- GeSi<sub>13</sub> (R3, #146): DFT-PBEsol computed largest energy gap near the Fermi level 0.458 eV, computed highest occupied to lowest unoccupied eigenvalue gap 0.458 eV
- CdCu<sub>2</sub>SiS<sub>2</sub>Se<sub>2</sub> (C2, #5): RS-DDH computed largest energy gap near the Fermi level 1.786 eV, computed highest occupied to lowest unoccupied eigenvalue gap 1.786 eV
- AgTiF<sub>6</sub> (P-1, #2): PBE0 (remark: doubtful) computed largest energy gap near the Fermi level 3.329 eV
- Na2Ge3P3 (P-1), Ba substituting for Na (12-fold site), 1 in 8: hybrid DFT (HSE06) computed largest energy gap near the Fermi level 1.520 eV, computed highest occupied to lowest unoccupied eigenvalue gap 0.000 eV
- HfSrO<sub>3</sub> (R-3, #148): GW (G0W0 from PBEsol) computed largest energy gap near the Fermi level 6.037 eV, computed highest occupied to lowest unoccupied eigenvalue gap 6.037 eV [lab value: HfSrO3 (cubic perovskite, Pm-3m): band gap 6.1 eV]
- SbSe<sub>2</sub> (C2/m, #12): mBEEF computed largest energy gap near the Fermi level 1.026 eV, computed highest occupied to lowest unoccupied eigenvalue gap 1.026 eV
- β-MoSi<sub>2</sub>: TPSSh computed largest energy gap near the Fermi level 0.529 eV, computed highest occupied to lowest unoccupied eigenvalue gap 0.529 eV
- PtCaF<sub>6</sub> (R-3, #148), Lu atom occupying a Ca lattice site, 1 in 4: DFT (LDA) computed largest energy gap near the Fermi level 1.580 eV, computed highest occupied to lowest unoccupied eigenvalue gap 0.000 eV
- RuLaSbO<sub>6</sub> (P312, #149): HSE12 computed largest energy gap near the Fermi level 2.278 eV, computed highest occupied to lowest unoccupied eigenvalue gap 2.278 eV, largest single-site spin moment (m<sub>max</sub>) 1.377 μ_B
- MnTl<sub>2</sub>NaCl<sub>6</sub> (I4/m, #87), Pb atom occupying a Na lattice site, 1 in 5: hybrid DFT (HSE06) computed largest energy gap near the Fermi level 2.147 eV, computed highest occupied to lowest unoccupied eigenvalue gap 0.000 eV, total spin moment per cell 21 μ_B, largest single-site spin moment (m<sub>max</sub>) 4.090 μ_B
- ordered CdS<sub>0.75</sub>Se<sub>0.25</sub> (P-4m2, #115), neutral Cd vacancy defect (next to 2 S and 2 Se), 32-atom cell: hybrid DFT (HSE06) (remark: doubtful: the moment doesn't fit the electron count, so bands are partly filled on this k-mesh) computed largest energy gap near the Fermi level 1.421 eV, computed highest occupied to lowest unoccupied eigenvalue gap 0.000 eV, total spin moment per cell 1.25 μ_B, largest single-site spin moment (m<sub>max</sub>) 0.278 μ_B
- ordered Mg<sub>2</sub>Sn<sub>0.5</sub>Si<sub>0.5</sub>O<sub>4</sub> (P3m1, #156), neutral Mg vacancy defect (site 2 of 2), 42-atom cell: evGW@r2SCAN computed largest energy gap near the Fermi level 3.013 eV, computed highest occupied to lowest unoccupied eigenvalue gap 1.896 eV
- VSrO<sub>3</sub> (P2<sub>1</sub>/m, #11): HSEsol (remark: doubtful) computed largest energy gap near the Fermi level 2.390 eV
- Cu2HgO4 (I41/amd): LMBJ computed largest energy gap near the Fermi level 1.429 eV, computed highest occupied to lowest unoccupied eigenvalue gap 1.429 eV
- Zn4HfSnO8 (P2/m), F substituting for O (next to 2 Sn and 2 Zn), 1 in 16: hybrid DFT (HSE06) computed largest energy gap near the Fermi level 2.679 eV, computed highest occupied to lowest unoccupied eigenvalue gap 0.000 eV
- InBi<sub>3</sub>S<sub>6</sub> (Cm, #8), P atom occupying a S lattice site (site 3 of 6), 1 in 18: rVV10 computed largest energy gap near the Fermi level 0.490 eV, computed highest occupied to lowest unoccupied eigenvalue gap 0.000 eV
- B1 YN: hybrid DFT (HSE06) computed largest energy gap near the Fermi level 1.114 eV, computed highest occupied to lowest unoccupied eigenvalue gap 1.114 eV [lab value: band gap 1.5 eV]
- Zn<sub>2</sub>Sr<sub>2</sub>Sb<sub>2</sub>O (P6<sub>3</sub>/mmc, #194), In atom occupying a Zn lattice site, 1 in 12: MS0 computed largest energy gap near the Fermi level 0.525 eV, computed highest occupied to lowest unoccupied eigenvalue gap 0.000 eV
- ZnRaPF (P4/nmm, #129), Ba atom occupying a Ra lattice site, 25% Ba: HISS+SOC computed largest energy gap near the Fermi level 1.345 eV, computed highest occupied to lowest unoccupied eigenvalue gap 1.345 eV
- ordered USi<sub>0.5</sub>Ge<sub>0.5</sub>O<sub>4</sub> (I-4, #82): DFT (r2SCAN) computed largest energy gap near the Fermi level 2.057 eV, computed highest occupied to lowest unoccupied eigenvalue gap 0.000 eV
- TlSrSCl (R3m, #160), Se atom occupying a S lattice site, 1 in 7: GW (G0W0 from r2SCAN) computed largest energy gap near the Fermi level 4.072 eV, computed highest occupied to lowest unoccupied eigenvalue gap 4.072 eV
- ZnPbSeTe, two-dimensional (2D) nanosheet: hybrid DFT (HSE06) computed largest energy gap near the Fermi level 2.067 eV, computed highest occupied to lowest unoccupied eigenvalue gap 2.067 eV
- SnAg<sub>2</sub>BeS<sub>4</sub> (I-4, #82), In atom occupying a Sn lattice site, 1 in 4: hybrid DFT (HSE06) computed largest energy gap near the Fermi level 2.043 eV, computed highest occupied to lowest unoccupied eigenvalue gap 0.000 eV
- Ta3N5 (Cmcm), V substituting for Ta (site 2 of 2), 1 in 18: hybrid DFT (HSE06) computed largest energy gap near the Fermi level 2.146 eV, computed highest occupied to lowest unoccupied eigenvalue gap 2.146 eV
- In<sub>8</sub>PoS<sub>7</sub>Se<sub>4</sub> (P1, #1), middle pair: hybrid DFT (HSE06) computed largest energy gap near the Fermi level 2.218 eV, computed highest occupied to lowest unoccupied eigenvalue gap 2.218 eV, defect–defect interaction energy (negative if attractive) 0.018 eV
- chalcopyrite CuBSe<sub>2</sub> (I-42d, #122), Pt atom occupying a Cu lattice site, 1 in 10: DFT (LDA) computed largest energy gap near the Fermi level 0.975 eV, computed highest occupied to lowest unoccupied eigenvalue gap 0.000 eV
- LiSc2BiO6 (R3), neutral Sc vacancy (site 2 of 2), 40-atom cell: hybrid DFT (HSE06) computed largest energy gap near the Fermi level 2.692 eV, computed highest occupied to lowest unoccupied eigenvalue gap 2.692 eV, total spin moment per cell 3 μ_B, largest single-site spin moment (m<sub>max</sub>) 0.703 μ_B
- chalcopyrite ZnSiAs<sub>2</sub> (I-42d, #122), Mn atom occupying a Si lattice site, 1 in 10: rev-vdW-DF2 computed largest energy gap near the Fermi level 0.204 eV, computed highest occupied to lowest unoccupied eigenvalue gap 0.000 eV [lab value: undoped ZnSiAs2 (chalcopyrite, I-42d): band gap 1.7 eV (300 K, direct)]
- SnAg<sub>2</sub>STe<sub>2</sub> (Cm, #8): hybrid DFT (HSE06) (remark: doubtful: the k-points may have missed a band edge, or a crossing of bands) computed largest energy gap near the Fermi level 0.562 eV, computed highest occupied to lowest unoccupied eigenvalue gap 0.562 eV
- SnCdPSb (I2<sub>1</sub>2<sub>1</sub>2<sub>1</sub>, #24): HSE12+SOC computed largest energy gap near the Fermi level 0.457 eV, computed highest occupied to lowest unoccupied eigenvalue gap 0.457 eV
- stannite Cu2ZnSiTe4 (I-42m), Sn substituting for Si, 1 in 4: hybrid DFT (HSE06) computed largest energy gap near the Fermi level 0.819 eV, computed highest occupied to lowest unoccupied eigenvalue gap 0.819 eV [lab value: undoped Cu2ZnSiTe4 (tetragonal, I-42m): band gap 1.47 eV]
- Ga<sub>2</sub>Zn<sub>3</sub>Se<sub>6</sub> (R3, #146), neutral Ga vacancy defect (site 2 of 2), 44-atom cell: DSH computed largest energy gap near the Fermi level 1.743 eV, largest single-site spin moment (m<sub>max</sub>) 0.396 μ_B